When copper on a zirconium site at an I2-type (0001) stacking fault in Zr [P6_3/mmc, No. 194] is calculated with PBEsol on r2SCAN geometries (remark: not checked against measurements), the segregation energy at the site closest to the fault plane (negative = bound) is 0.014 eV and the minimum segregation energy among sites near the fault, negative if attractive is -0.102 eV.
When Ca solute atom at an Al lattice site, coherent TB on (111), in Al [Fm-3m, No. 225] is calculated with RPBE on rescaled r2SCAN geometries (VASP) (remark: not checked against measurements; the reference site may not be converged), the segregation energy at the site closest to the fault plane (negative = bound) is -0.051 eV and the minimum segregation energy among sites near the fault, negative if attractive is -0.116 eV.
We ran r2SCAN+rVV10 on rescaled rev-vdW-DF2 geometries on a substitutional S atom in the topmost atomic layer of the stepped Rh(211) surface (remark: the same calculation in rev-vdW-DF2 missed its lab check on pure metals; the slab may have a lower magnetic state; reference state: run without spin, though it may be magnetic) and found that its energy of segregation from the corresponding site 4.5 Å deep to this site (negative if favorable) is -3.24 eV.
We ran PBEsol on rescaled r2SCAN geometries (VASP) on the Li interstitial at an extrinsic (111) SF in GaAs [F-43m, No. 216] (defect charge of +1) (remark: not checked against measurements; uncertain by about 0.005 eV from the potential step across the fault) and found that its energy of segregation from the guest's lower-energy side of the polar fault to its preferred site within or next to the fault (negative when bound) is -0.022 eV.
We ran BEEF-vdW on rescaled rev-vdW-DF2 geometries on the Ti5Si3(0001) slab with one Al atom substituted at the Ti site 1.1 Å below its Si/Ti-terminated surface (remark: the same calculation in rev-vdW-DF2 missed its lab check on pure metals; reference state: not fully relaxed) and found that its energy of segregation from the corresponding site 3.8 Å deep to this site (negative if favorable) is 0.03 eV.
We ran RPBE on r2SCAN geometries on Sc solute atom at an Ru lattice site, coherent TB on (111), in Ru [Fm-3m, No. 225] (remark: not checked against measurements; the reference site may not be converged) and found that its segregation energy at the site closest to the fault plane (negative = bound) is 0.214 eV and its minimum segregation energy among sites near the fault, negative if attractive is -0.109 eV.
We ran RPBE on r2SCAN geometries on substitutional Pd on the Al sublattice at an anti-phase boundary on (110) in NiAl [Pm-3m, No. 221] (1/2[1-11] shift, after a sideways translation away from the ideal geometry) (remark: not checked against measurements; the reference site may not be converged) and found that its segregation energy at the site closest to the fault plane (negative = bound) is -0.224 eV.
When B on Al's site at the prismatic stacking fault on (11-20) in AlN [P63mc] (with a shift of 1/2[1-101], charge 0) is calculated with PBEsol on r2SCAN geometries (remark: not checked against measurements), the segregation energy at the site closest to the fault plane (negative = bound) is -0.048 eV and the minimum segregation energy among sites near the fault, negative if attractive is -0.256 eV.
We ran PBEsol on rescaled r2SCAN geometries (VASP) on As on Si's site at the quadruple Shockley stacking fault (4,4) on (0001) in SiC [P63mc] (4H polytype, Zhdanov numbers counted towards the Si face, charge +1) (remark: not checked against measurements; uncertain by about 0.01 eV from the potential step across the fault) and found that its energy change on moving the guest from a bulk cubic site on its lower-energy side of the polar fault to the site nearest the fault plane (negative if bound) is 0.130 eV and its energy change on moving the guest from a bulk cubic site on its lower-energy side of the polar fault to the lowest-energy site near the fault (negative if bound) is 0.089 eV.
When Ta replacing Nb at the peak of the γ-surface path for a 1/2[1-11] displacement on (110) in Nb [Im-3m, No. 229] is calculated with PBEsol on r2SCAN geometries (remark: not checked against measurements), the segregation energy at the site closest to the fault plane (negative = bound) is 0.015 eV and the minimum segregation energy among sites near the fault, negative if attractive is -0.006 eV.
We ran r²SCAN on substitutional Te on the As site at the (111) intrinsic stacking fault in AlAs [F-43m, No. 216] (defect charge of +1) (remark: not checked against measurements) and found that its dopant segregation energy at the site closest to the fault plane, taken from the side of the polar fault with the lower dopant energy, negative values meaning segregation is favored is 0.013 eV and its dopant segregation energy at the most favorable site near the fault, taken from the side of the polar fault with the lower dopant energy, negative values meaning segregation is favored is -0.008 eV.
We ran HSE06 on r2SCAN geometries on Li interstitial at the (111) intrinsic stacking fault in BN [F-43m, No. 216] (defect charge of +1) (remark: not checked against measurements) and found that its minimum segregation energy over sites in the planar fault, for the side of the polar fault on which the defect has the lower energy, negative if bound to the fault is -0.652 eV.
We ran r²SCAN on interstitial H at the antiphase boundary on (110) in InP [F-43m] (after sliding sideways from the ideal structure, charge +1) (remark: not checked against measurements) and found that its E_seg at the most favorable fault site, negative for attraction to the fault is -0.447 eV.
We ran RPBE on r2SCAN geometries on Mo on Ti's site at the top of the slip by 1/2[1-10] on (110) in TiN [Fm-3m] (remark: not checked against measurements) and found that its segregation energy at the site closest to the fault plane (negative = bound) is -0.349 eV.
When substitutional Pt on the Al sublattice at an anti-phase boundary on (110) in IrAl [Pm-3m, No. 221] (1/2[1-11] shift, after a sideways translation away from the ideal geometry) is calculated with PBEsol on r2SCAN geometries (remark: not checked against measurements; the reference site may not be converged), the segregation energy at the site closest to the fault plane (negative = bound) is -0.327 eV.
When interstitial Cu at the intrinsic stacking fault on (111) in AlP [F-43m] (charge +1) is calculated with r2SCAN (VASP) (remark: not checked against measurements; uncertain by about 0.005 eV from the potential step across the fault), the minimum segregation energy over sites in the planar fault, for the side of the polar fault on which the defect has the lower energy, negative if bound to the fault is 0.218 eV and the dopant segregation energy at the most favorable site near the fault, taken from the side of the polar fault with the lower dopant energy, negative values meaning segregation is favored is -0.002 eV.
We ran r2SCAN (VASP) on P on Sb's site at the intrinsic stacking fault on (111) in InSb [F-43m] (charge 0) (remark: not checked against measurements) and found that its segregation energy at the site closest to the fault plane (negative = bound) is 0.015 eV and its minimum segregation energy among sites near the fault, negative if attractive is 0.009 eV.
When Se_Si at the (110) stacking fault in MoSi2 [I4/mmm, No. 139] (1/4[1-11] translation across the fault plane) is calculated with r²SCAN (remark: not checked against measurements), the segregation energy at the site closest to the fault plane (negative = bound) is 0.496 eV and the minimum segregation energy among sites near the fault, negative if attractive is 0.074 eV.
We ran r²SCAN on Pd on Rh's site at the antiphase boundary on (110) in RhAl [Pm-3m] (with a shift of 1/2[1-11], after sliding sideways from the ideal structure) (remark: not checked against measurements) and found that its segregation energy at the site closest to the fault plane (negative = bound) is -0.713 eV.
We ran PBEsol on rescaled r2SCAN geometries (VASP) on substitutional Al on the C site at the (111) intrinsic stacking fault in C [Fd-3m, No. 227] (defect charge of -1) (remark: not checked against measurements) and found that its segregation energy at the site closest to the fault plane (negative = bound) is -0.595 eV.
When Zr solute atom at an Sc lattice site, coherent TB on (111), in Al3Sc [Pm-3m, No. 221] is calculated with r²SCAN (remark: not checked against measurements; the reference site may not be converged), the segregation energy at the site closest to the fault plane (negative = bound) is 0.095 eV, the minimum segregation energy among sites near the fault, negative if attractive is 0.040 eV and the change in fault energy per 1% of sites, estimated for a dilute random solid solution is 1.0 mJ/m².
We ran HSE06 on r2SCAN geometries on Co on Zn's site at the I1 stacking fault on (0001) in ZnO [P63mc] (charge 0) (remark: not checked against measurements) and found that its segregation energy at the site closest to the fault plane (negative = bound) is -0.005 eV.
We ran r²SCAN on substitutional Sn on the As sublattice at an anti-phase boundary on (110) in InAs [F-43m, No. 216] (translated along the interface relative to the ideal geometry, total charge -1) (remark: not checked against measurements; the reference site may not be converged) and found that its segregation energy at the site closest to the fault plane (negative = bound) is -0.561 eV.
When O solute atom at an Te lattice site, coherent TB on (111), in CdTe [F-43m, No. 216] (rotation twin, q = 0) is calculated with r²SCAN (remark: not checked against measurements), the segregation energy at the site closest to the fault plane (negative = bound) is -0.012 eV and the change in fault energy per 1% of sites, estimated for a dilute random solid solution is -0.2 mJ/m².
We ran r²SCAN on substitutional Sc on the Ru sublattice at an anti-phase boundary on (112) in RuAl [Pm-3m, No. 221] (1/2[11-1] shift, after a sideways translation away from the ideal geometry) (remark: not checked against measurements) and found that its segregation energy at the site closest to the fault plane (negative = bound) is -0.851 eV.
When Zr solute atom at an Pt lattice site, coherent TB on (111), in Pt [Fm-3m, No. 225] is calculated with PBEsol on r2SCAN geometries (remark: not checked against measurements), the segregation energy at the site closest to the fault plane (negative = bound) is -0.052 eV and the minimum segregation energy among sites near the fault, negative if attractive is -0.111 eV.
We ran r2SCAN (VASP) on substitutional Sb on the Ge site at the (111) intrinsic stacking fault in Ge [Fd-3m, No. 227] (0 charge state, its own carrier present, heavy-doping regime) (remark: not checked against measurements) and found that its segregation energy at the site closest to the fault plane (negative = bound) is -0.073 eV.
We ran BEEF-vdW on rescaled rev-vdW-DF2 geometries on As in place of one Nb atom 3.3 Å below the Si-terminated NbSi2(10-12) surface (remark: the same calculation in rev-vdW-DF2 missed its lab check on pure metals; metastable, as a structure with a displaced host atom lies lower; reference state: metastable, as a structure with a displaced host atom lies lower) and found that its energy of segregation from the corresponding site 4.1 Å deep to this site (negative if favorable) is -0.29 eV.
When In solute atom at an Si lattice site, coherent TB on (111), in Si [Fd-3m, No. 227] (0 charge state, its own carrier present, heavy-doping regime) is calculated with r2SCAN (VASP) (remark: not checked against measurements), the segregation energy at the site closest to the fault plane (negative = bound) is -0.108 eV.
We ran rev-vdW-DF2 on the Si-terminated C54-TiSi2(111) surface with one Si atom at 3.1 Å depth replaced by N (axis convention a < b < c, N relaxes away from the substitutional site) (remark: this method missed its lab check on pure metals; the clean surface is partly reconstructed; a host atom moved far off its site; reference state: metastable, as a structure with a displaced host atom lies lower) and found that its energy of segregation from the corresponding site 4.4 Å deep to this site (negative if favorable) is -0.26 eV.
We ran r2SCAN (VASP) on Sb vacancy at an APB lying on the (110) plane in GaSb [F-43m, No. 216] (defect charge of +1) (remark: not checked against measurements) and found that its segregation energy at the site closest to the fault plane (negative = bound) is -0.740 eV.
When substitutional Si at a top-layer Ni site of the Ni-terminated δ-Ni2Si(100) surface (indices refer to a cell with b < a < c) is calculated with r2SCAN+rVV10 on rescaled rev-vdW-DF2 geometries (remark: the same calculation in rev-vdW-DF2 missed its lab check on pure metals), the energy of segregation from the corresponding site 4.4 Å deep to this site (negative if favorable) is -1.68 eV.